First-principles data

Formula & Symmetry & System & Method & Remark & Result \\
\hline
AuSbS$_2$ & P-1, triclinic & cadmium atom occupying an antimony lattice site ($\mathrm{Cd_{Sb}}$), 1 in 8 & PBEsol & - & substitution energy 0.28 eV \\
Nb-Ir compound NbIr$_3$ & P6$_3$/mmc, hexagonal & (0001) surface plane, 8.9 Å film & TM & - & density of states within about 0.2 eV of the Fermi level 0.756 states/eV per atom \\
Ca$_5$CoO$_6$ (calcium cobalt oxide) & C2/m, monoclinic & neutral hydrogen interstitial ($\mathrm{H_{i}}$), 36-atom cell & PBEsol & doubtful: two programs disagree under PBEsol & theoretical widest gap near the Fermi level 0.762 eV; theoretical gap between filled and empty levels 0.000 eV \\
Mg3Zn2Sn & P4/mmm & neutral Mg-on-Sn antisite, 54-atom cell, from the pure elements & HSE06 & doubtful: it includes the strain energy of another functional's geometry & formation energy 0.07 eV \\